Computed values

Formula  Case  Functional  Remark  Integrated spin density summed over all Hf sites [electrons]  Integrated spin density summed over all O sites [electrons]  Integrated spin density summed over all Sn sites [electrons]  Integrated spin density summed over all Zr sites [electrons]
monoclinic HfO2  Zr–Sn defect pair (ZrHf–SnHf), charge state -1, total spin 1/2, approximate point group C1  PBEsol on HSE06 geometries  this charge is never the stable one  0.10  0.52  0.35  0.02